| Compound | Symmetry | Case | Theory | Lowest zone-center optical phonon frequency (negative if imaginary) [1/cm] |
|---|---|---|---|---|
| tetragonal Co2PtNi9 | P4/mmm | - | EAM (force field) | 89.54 |
| orthorhombic InAlAsSb | Pmm2 | +0.75% biaxial strain in the (100) plane | PBE | 57.16 |
| tetragonal zirconium silicon sulfide | P4/nmm | +1% biaxial strain in the (001) plane | LDA | 132.7 |
| cubic cesium lithium chromate | F-43m | - | PBEsol | -58.72 |
| K6CSe | P-6m2 | - | PET-MAD-S 1.6 (machine-learned potential) | 14.58 |
| LuTlPI | R3m | - | PBE+D3(BJ) | 47.60 |
| rhombohedral ordered Cd0.5Zn0.5Se | R3m | +3% biaxial strain in the (0001) plane | PET-OMAD-S+D3(BJ) (machine-learned potential) | 40.20 |
| tetragonal Hf2Ag | I4/mmm | - | PBEsol | 108.8 |
| hexagonal close-packed ruthenium | - | -2.4% biaxial strain in the (11-20) plane | MACE-MPA-0 (machine-learned potential) | 197.6 |
| Ni2PAsS2 | P21 | - | PET-OMat-S (machine-learned potential) | 120.9 |
| orthorhombic InGaAsBi | Pmm2 | - | PET-OMAD-S (machine-learned potential) | 38.35 |
| perovskite barium stannate | - | -1.2% biaxial strain in the (110) plane | PBE | 118.4 |
| rhombohedral ordered Sc0.5In0.5N | R-3m | - | PBEsol | 136.0 |
| cubic LiPt2 | Fd-3m | - | PBE | 40.74 |
| PbTe | P63/mmc | -4.5% biaxial strain in the (0001) plane | CHGNet 0.3.0 (machine-learned potential) | 23.04 |
| YInAlN3 | P3m1 | - | optB88-vdW | 100.7 |
| trigonal ordered In0.5Ga0.5Sb | P3m1 | - | r2SCAN+rVV10 | 29.64 |
| chalcopyrite copper gallium diselenide | - | at 4 GPa | PBE | 44.96 |
| monoclinic Zr2SbAs3S12 | Pm | - | PET-MAD-S 1.6 (machine-learned potential) | 44.50 |
| fluorite-type cobalt disilicide | Fm-3m | at 12 GPa | PBE | 364.3 |
| wurtzite indium phosphide | - | +2% biaxial strain in the (0001) plane | GFN1-xTB (tight binding) | 48.01 |
| B2 cobalt aluminide | - | +1% biaxial strain in the (110) plane | EAM (force field) | 344.5 |
| hexagonal tantalum phosphide | P63/mmc | at 5 GPa | PBE | 148.3 |
| rhombohedral ordered Mg0.75Zn0.25O | R-3m | -1% uniaxial strain along [11-20] | PBE | 110.4 |
| rhombohedral B4AlNAs4 | R3m | on the lattice of B4AlNP4 | PBEsol | 78.50 |
| hexagonal ordered Hf0.5Zr0.5N | P-6m2 | -3.6% biaxial strain in the (0001) plane, other dimensions held | PET-MAD-S 1.6 (machine-learned potential) | 178.2 |
| HgZnSSe | R3m | +3% biaxial strain in the (0001) plane | PBE | 35.33 |
| GeAsSe | - | two-dimensional structure, +2% uniaxial strain in its plane, at right angles to a shortest lattice vector, other dimensions held | SevenNet-l3i5 (machine-learned potential) | 20.29 |
| tetragonal FeNi | P4/mmm | on the lattice of FePd | MACE-MPA-0 (machine-learned potential) | 110.2 |
| trigonal ordered Sc0.5Al0.5N | P3m1 | - | PBE | 201.7 |
| orthorhombic ordered Ge0.375Si0.625 | Amm2 | -1% biaxial strain in the (100) plane | SevenNet-0 (machine-learned potential) | 95.32 |
| orthorhombic CdZnSeTe | Pmm2 | -2.4% biaxial strain in the (100) plane | BLYP+D3 | 22.66 |